Simulation summary

crystal	system	theory	result
180° domain wall parallel to (11-20) in Al₀.₅₈₃Lu₀.₄₁₇N (wurtzite, P6_3mc)	armchair domain wall, single random-alloy snapshot (240 sites)	r²SCAN+rVV10	mean bond length of Al (inside a domain) 1.931 Å; mean bond length of Lu (inside a domain) 2.192 Å; mean bond length of Al (at the wall) 1.925 Å; mean bond length of Lu (at the wall) 2.207 Å
polar orthorhombic (Pca21) HfO2 with Al on 6.25% of the cation sites and Ta on 6.25% of the cation sites	(001) film at 0% biaxial strain, one quasi-random Hf28Al2Ta2O64 cell	r²SCAN+rVV10	mean bond length of Al 1.961 Å; effective coordination number of Hf 6.6